Calculated properties

PET-OMat-S (machine-learned potential) predicts that AgNiTi4 (No. 123) (+2% biaxial strain in (110), no Poisson relaxation) has a strain-induced change in total energy of 10.19 meV per atom and an average in-plane stress (σ_xx + σ_yy)/2 (tensile > 0) of 4.862 GPa. PET-OMAD-S (machine-learned potential) gives LuPdAl (Pnma) (+3% uniaxial strain along [001]) a strain-induced change in total energy of 4.937 meV per atom and a σ_uniaxial (tensile > 0) of 2.696 GPa. BEEF-vdW predicts that NiS4Zr2 (No. 8) (uniaxially strained by -3% along [010]) has a strain-induced change in total energy of 7.993 meV per atom and a σ_uniaxial (tensile > 0) of -4.288 GPa. PET-OMAD-S (machine-learned potential) predicts that Sr3Sc2O6 (I4/mmm) (+4.5% shear strain between [100] and [001]) has a strain-induced change in total energy of 4.079 meV per atom and a shear component of the stress tensor of 2.078 GPa. DFT (r2SCAN) gives FeMgSc2 (No. 123) (ε_biax = -2% in the (001) plane) a strain-induced change in total energy of 7.655 meV per atom and an average in-plane stress (σ_xx + σ_yy)/2 (tensile > 0) of -3.080 GPa. PET-OMAD-S (machine-learned potential) predicts that CdGa4P4S (R3m) (+1.5% biaxial strain in the (10-10) plane, other dimensions held) has a strain-induced change in total energy of 5.247 meV per atom and an average in-plane stress (σ_xx + σ_yy)/2 (tensile > 0) of 2.579 GPa. PET-OMat-S (machine-learned potential) gives Cs2PdS2 (No. 36) (ε_biax = -3.6% in the (100) plane) a strain-induced change in total energy of 16.41 meV per atom and an average in-plane stress (σ_xx + σ_yy)/2 (tensile > 0) of -2.533 GPa. MACE-MPA-0 (machine-learned potential) predicts that AgCuPS4 (I-4) (-0.75% biaxial strain in the (001) plane) has a strain-induced change in total energy of 0.154 meV per atom and an average in-plane stress (σ_xx + σ_yy)/2 (tensile > 0) of -0.143 GPa. r²SCAN+D3(BJ) predicts that Au2H8Sn (No. 2) (ε = +1.6% along [100], all other strain components zero) has a strain-induced change in total energy of 0.199 meV per atom and a σ_uniaxial (tensile > 0) of 0.682 GPa. PET-OMat-S (machine-learned potential) gives As4In7PSb2 (No. 160) (ε_biax = +1.5% in the (10-10) plane) a strain-induced change in total energy of 3.571 meV per atom and an average in-plane stress (σ_xx + σ_yy)/2 (tensile > 0) of 1.218 GPa. GFN1-xTB (tight binding) predicts that AlAs2Ga (No. 115) (+5.4% [100]/[001] shear strain) has a strain-induced change in total energy of 7.753 meV per atom and a shear component of the stress tensor of 2.022 GPa. PET-OMat-S (machine-learned potential) predicts that UCoGa5 (P4/mmm) (+2% uniaxial strain along [001]) has a strain-induced change in total energy of 2.885 meV per atom and a σ_uniaxial (tensile > 0) of 2.548 GPa. MACE-MPA-0 (machine-learned potential) gives Br2CuFeI2 (No. 1) (ε_biax = +1% in the (001) plane) a strain-induced change in total energy of 0.140 meV per atom and an average in-plane stress (σ_xx + σ_yy)/2 (tensile > 0) of 0.062 GPa. SevenNet-l3i5 (machine-learned potential) predicts that NaYSSe (R3m) (+4.5% shear strain between [0001] and [1-100]) has a strain-induced change in total energy of 2.786 meV per atom and a shear component of the stress tensor of 0.828 GPa. DFT (r2SCAN) predicts that NaTaF6 (sodium hexafluorotantalate) (No. 225) (ε_biax = +1% in the (111) plane) has a strain-induced change in total energy of 0.005 meV per atom and an average in-plane stress (σ_xx + σ_yy)/2 (tensile > 0) of 0.233 GPa. SevenNet-0 (machine-learned potential) predicts that CoFeNi5Pd4 (No. 8) (ε_biax = -3% in the (001) plane) has a strain-induced change in total energy of 13.77 meV per atom and an average in-plane stress (σ_xx + σ_yy)/2 (tensile > 0) of -6.000 GPa.